{"compound": "*HCOOH → *HCOO + *H over Ru(0001)", "method": "r2SCAN+rVV10//rev-vdW-DF2", "remark": "the same calculation in rev-vdW-DF2 missed its lab check", "activation barrier from the adsorbed reactant [eV]": 0.32, "energy of the transition state relative to the gas-phase reactant [eV]": -0.70}
{"compound": "C2H2* → 2 CH* on Zn-precovered Rh(111) (15.9 Zn/nm²)", "system": "A = 1.01 nm²", "method": "optB88-vdW//rev-vdW-DF2", "remark": "the same calculation in rev-vdW-DF2 missed its lab check on clean surfaces' barriers; the saddle has no imaginary mode on a rigid slab", "activation barrier from the adsorbed reactant [eV]": 2.31, "reverse activation barrier from the separately adsorbed products [eV]": 0.32, "energy of the transition state relative to the gas-phase reactant [eV]": 1.72}
{"compound": "surface reaction W(CH2)(CH3)_ads → W(CH3)_ads + CH2_ads over W(110)", "method": "RPBE//rev-vdW-DF2", "activation barrier from the adsorbed reactant [eV]": 0.35}
{"compound": "dissociation of adsorbed CH3N(CH3)CH2CH2NCH3 into CH3N(CH3)CH2CHNCH3* and H* on Si-terminated CoSi2(111)", "method": "r2SCAN+rVV10//rev-vdW-DF2", "remark": "the same calculation in rev-vdW-DF2 missed its lab check", "activation barrier from the adsorbed reactant [eV]": 0.96}
{"compound": "dissociation of adsorbed SiF3I into SiF3* and I* on Si-terminated TaSi2(10-12)", "method": "optB88-vdW//rev-vdW-DF2", "remark": "the same calculation in rev-vdW-DF2 missed its lab check", "activation barrier from the adsorbed reactant [eV]": 0.28, "energy of the transition state relative to the gas-phase reactant [eV]": -0.16}
{"compound": "the reaction Mo(PF2)(PF3)* → Mo(PF3)* + PF2* on Mo(110)", "method": "rev-vdW-DF2", "remark": "this method missed its lab check", "activation barrier from the adsorbed reactant [eV]": 0.26}
{"compound": "BHOC(CH3)(CHC(CH3)(O))* → acac* + BH* on Ni(111)", "system": "acac: acetylacetonate", "method": "optB88-vdW//rev-vdW-DF2", "remark": "the same calculation in rev-vdW-DF2 missed its lab check", "activation barrier from the adsorbed reactant [eV]": 1.19}
{"compound": "the reaction Al(EtCp)Cl2* → AlCl2* + (EtCp)* on Al/Ir-terminated IrAl(110)", "method": "RPBE//rev-vdW-DF2", "activation barrier from the adsorbed reactant [eV]": 0.58, "energy of the transition state relative to the gas-phase reactant [eV]": -0.53}
{"compound": "elementary step cyclo[CCCHCHCHCH]* ⟶ CCHCHCHCHC* on the Si-terminated (110) facet of Mo3Si", "method": "optB88-vdW//rev-vdW-DF2", "remark": "the same calculation in rev-vdW-DF2 missed its lab check", "activation barrier from the adsorbed reactant [eV]": 1.52}
{"compound": "the reaction PF3* → PF2* + F* on Ru/Si-terminated CsCl-type RuSi(110)", "method": "rev-vdW-DF2", "remark": "this method missed its lab check", "activation barrier from the adsorbed reactant [eV]": 1.15, "energy of the transition state relative to the gas-phase reactant [eV]": -0.40}
{"compound": "CCHCHCC_ads → CHCHCC_ads + C_ads on Mo2N(001) (β phase, Mo/N surface termination)", "method": "RPBE//rev-vdW-DF2", "activation barrier from the adsorbed reactant [eV]": 1.02}
{"compound": "reaction Al(CH3CH(CH2)CH3)3F* → Al(CH3CH(CH2)CH3)2F* + CH3CH(CH2)CH3* on Al-terminated γ-TiAl(110)", "method": "optB88-vdW//rev-vdW-DF2", "remark": "the same calculation in rev-vdW-DF2 missed its lab check", "activation barrier from the adsorbed reactant [eV]": 0.74}
{"compound": "the reaction CH3C(CH2)CH3* → CH3C(CH2)CH2* + H* on N/Ti-terminated TiN(100)", "method": "RPBE//rev-vdW-DF2", "remark": "the reactant is unbound in this method, so this means little", "activation barrier from the adsorbed reactant [eV]": 1.35}
{"compound": "splitting of surface-bound PH into adsorbed hydrogen and phosphorus atoms on Al-terminated CuAl2(001) in the θ phase", "method": "r2SCAN+rVV10//rev-vdW-DF2", "remark": "the same calculation in rev-vdW-DF2 missed its lab check", "activation barrier from the adsorbed reactant [eV]": 0.51}
{"compound": "decomposition SiCl2F* → SiClF* + Cl* over Si-terminated PtSi(011), indexed with b < a < c", "method": "rev-vdW-DF2", "remark": "this method missed its lab check", "activation barrier from the adsorbed reactant [eV]": 0.34}
{"compound": "the reaction Ir(CH2CCH2)(CO)3* → Ir(CO)3* + CH2CCH2* on Ir(111)", "method": "RPBE//rev-vdW-DF2", "remark": "a lower path, on which other bonds change too, may exist", "activation barrier from the adsorbed reactant [eV]": 0.80}
{"compound": "surface reaction CH3CH(CH3)NCHCHNC(CH2)CH3* → CH3CH(CH3)NCHCNC(CH2)CH3* + H* on the Ni-terminated δ-Ni2Si(100) surface (axes b < a < c)", "method": "r2SCAN+rVV10//rev-vdW-DF2", "remark": "the same calculation in rev-vdW-DF2 missed its lab check", "activation barrier from the adsorbed reactant [eV]": 0.99, "energy of the transition state relative to the gas-phase reactant [eV]": -2.56}
{"compound": "the reaction AlH2(N(CH3)3)* → AlH2* + N(CH3)3* on Al-terminated RuAl(100)", "method": "optB88-vdW//rev-vdW-DF2", "remark": "the same calculation in rev-vdW-DF2 missed its lab check; the barrier may be too low, as DFT didn't follow the whole path", "activation barrier from the adsorbed reactant [eV]": 0.67}
{"compound": "breakdown of Al(CH3)Cl2 already adsorbed on copper (111) into AlCl2* and CH3*", "method": "optB88-vdW//rev-vdW-DF2", "remark": "the same calculation in rev-vdW-DF2 missed its lab check", "activation barrier from the adsorbed reactant [eV]": 0.78, "energy of the transition state relative to the gas-phase reactant [eV]": -0.47}
{"compound": "rearrangement of adsorbed Ta(CH3O)2(NH3) to adsorbed Ta(CH3OH)(CH3O)(NH2) on the N-terminated (10-11) surface of ε-TaN", "method": "rev-vdW-DF2", "remark": "this method missed its lab check", "activation barrier from the adsorbed reactant [eV]": 1.23}
{"compound": "dissociation of SiClF* into SiF* and Cl* on Si-terminated hexagonal MoSi2(10-11)", "method": "RPBE//rev-vdW-DF2", "remark": "the surface itself rearranges", "activation barrier from the adsorbed reactant [eV]": 0.53}
{"compound": "bond-breaking step that turns adsorbed SiH3F into adsorbed SiH3 plus fluorine adatom on Ni/Si-terminated NiSi(111)", "method": "RPBE//rev-vdW-DF2", "remark": "the reactant is unbound in this method, so this means little", "activation barrier from the adsorbed reactant [eV]": 0.83}
{"compound": "reaction SiClI3* → SiClI2* + I* on Si-terminated ZrSi2(021) (axes c < a < b)", "method": "optB88-vdW//rev-vdW-DF2", "remark": "the same calculation in rev-vdW-DF2 missed its lab check; the path may rise further; only an estimate, as no saddle converged; the top lies below the separated reactants or products", "activation barrier from the adsorbed reactant [eV]": -0.08, "energy of the transition state relative to the gas-phase reactant [eV]": -1.02}
{"compound": "surface reaction COH_ads → OH_ads + C_ads at the Al-terminated (110) surface of Al3Ti", "method": "rev-vdW-DF2", "remark": "this method missed its lab check", "activation barrier from the adsorbed reactant [eV]": 0.38}